DFT results

Task: estimate the DFT (LDA) result for In4SbAs3 (P-43m) (remark: doubtful: it includes the strain energy of another functional's geometry).
Answer: ΔE_mix vs. F-43m InAs and F-43m InSb 16.97 meV atom⁻¹